{"formula": "Hf3TaS3Se5", "case": "two-dimensional (2D) nanosheet, under an in-plane biaxial strain of +0.5%", "xc": "revPBE", "D(E) averaged from about 0.2 eV below to about 0.2 eV above EF [states/eV per atom]": 0.285}
{"formula": "InBN2", "sg": "P-6m2, no. 187", "xc": "rSCAN", "D(E) averaged from about 0.2 eV below to about 0.2 eV above EF [states/eV per atom]": 0.114}